Computed values

crystal	functional	spacing [Å]
Co(0001) on YTaO4(010) (M′-fergusonite structure)	r²SCAN+rVV10	2.08
In (101) coating on RuO<sub>2</sub> (110) (rutile type)	r²SCAN+rVV10	1.33
Os(0001) on GaN(11−20) (wurtzite structure)	r²SCAN+rVV10	1.52
Ba(110) on SrO(001) (rock salt structure)	r²SCAN+rVV10	2.78
W (110) coating on ZnF<sub>2</sub> (110) (rutile type)	r²SCAN+rVV10	2.07
Cu (001) coating on Si<sub>2</sub>N<sub>2</sub>O (110) (sinoite type)	r²SCAN+rVV10	1.78
Ta (110) coating on ZrO<sub>2</sub> (−111) (baddeleyite structure)	r²SCAN+rVV10	1.41
Bi (0001) coating on YB<sub>2</sub> (10−11) (aluminium diboride type)	r²SCAN+rVV10	2.26
Ag (001) coating on SnO<sub>2</sub> (100) (rutile type)	r²SCAN+rVV10	1.97
Rh (111) coating on NbN (110) (rock salt type)	r²SCAN+rVV10	2.09
Cu (001) coating on Sr-terminated SrZrO<sub>3</sub> (101) (orthorhombic perovskite type)	r²SCAN+rVV10	2.30
Cu3Au(111) on Ga2O3(100) (β-gallia structure)	r²SCAN+rVV10	2.46
Co (0001) coating on Zr-terminated SrZrO<sub>3</sub> (101) (orthorhombic perovskite type)	r²SCAN+rVV10	2.27
Ga (010) coating on LaScO<sub>3</sub> (100) (orthorhombic perovskite type)	r²SCAN+rVV10	1.77
Cr (110) coating on ZnF<sub>2</sub> (110) (rutile type)	r²SCAN+rVV10	1.56
TiAl (101) coating on WO<sub>3</sub> (−101) (monoclinic tungsten trioxide type)	r²SCAN+rVV10	1.18